First-principles data

Within non-spin-polarized r²SCAN+rVV10//rev-vdW-DF2 in VASP, the reaction of adsorbed cyclo[CH2CH2CHCHCH2CHCHCH] with adsorbed O to adsorbed cyclo[CH2CHCHCH2CHCHCHCH] and OH on Rh(100) (remark: the same calculation in rev-vdW-DF2 missed its lab check; these minima needn't be the lowest) is found to have a forward barrier from the local minimum just before the transition state of 0.947 eV and a reverse barrier from the local minimum just after the transition state of 1.271 eV. the reaction AlBrI* → AlBr* + I* on D023-ZrAl3(110) was studied in non-spin-polarized r²SCAN+rVV10//rev-vdW-DF2 in VASP (remark: the same calculation in rev-vdW-DF2 missed its lab check; these minima needn't be the lowest), where its forward barrier from the local minimum just before the transition state equals 0.153 eV and its reverse barrier from the local minimum just after the transition state equals 0.145 eV. the reaction SiIOCH(CH3)2* → CH3CH(CH3)O* + SiI* on C54-TiSi2(131) was studied in non-spin-polarized r²SCAN+rVV10//rev-vdW-DF2 in VASP (remark: the same calculation in rev-vdW-DF2 missed its lab check; these minima needn't be the lowest), where its forward barrier from the local minimum just before the transition state equals 0.456 eV and its reverse barrier from the local minimum just after the transition state equals 0.201 eV. the reaction SiBr3Cl* → SiBr2Cl* + Br* on HfSi(210) was studied in non-spin-polarized r²SCAN+rVV10//rev-vdW-DF2 in VASP (remark: the same calculation in rev-vdW-DF2 missed its lab check; these minima needn't be the lowest), where its forward barrier from the local minimum just before the transition state equals 0.202 eV and its reverse barrier from the local minimum just after the transition state equals 1.454 eV.